DFT results

Compound	Space group	Theory	Result
Ca$_{3}$Au$_{2}$In$_{9}$	Immm, #71	r2SCAN meta-GGA	Au 5d electron count per atom (filled states) 9.7; centre of gravity of the occupied Au 5d states with respect to the Fermi energy -4.95 eV; In 5s electron count per atom (filled states) 1.2; centre of gravity of the occupied In 5s states with respect to the Fermi energy -5.91 eV; In 5p electron count per atom (filled states) 2.4; centre of gravity of the occupied In 5p states with respect to the Fermi energy -3.11 eV
Am6HfO12	R-3	r2SCAN meta-GGA	Am 6d electron count per atom (filled states) 1.2; centre of gravity of the occupied Am 6d states with respect to the Fermi energy -4.53 eV; Am 5f electron count per atom (filled states) 6.1; centre of gravity of the occupied Am 5f states with respect to the Fermi energy -1.15 eV; Hf 5d electron count per atom (filled states) 1.7; centre of gravity of the occupied Hf 5d states with respect to the Fermi energy -4.73 eV
Ag$_{2}$PbBiF$_{8}$	P-1, #2	r2SCAN meta-GGA	Bi 6s electron count per atom (filled states) 1.9; centre of gravity of the occupied Bi 6s states with respect to the Fermi energy -8.43 eV; Bi 6p electron count per atom (filled states) 0.9; centre of gravity of the occupied Bi 6p states with respect to the Fermi energy -5.20 eV; F 2p electron count per atom (filled states) 5.6; centre of gravity of the occupied F 2p states with respect to the Fermi energy -3.81 eV
Pb$_{2}$CuO$_{2}$Cl$_{2}$	I4/mmm, #139	r²SCAN+U+rVV10	O 2p electron count per atom (filled states) 5.0; DOS-weighted average of E − E$_{VBM}$ over occupied O 2p states -2.38 eV; Cl 3p electron count per atom (filled states) 5.5; DOS-weighted average of E − E$_{VBM}$ over occupied Cl 3p states -2.25 eV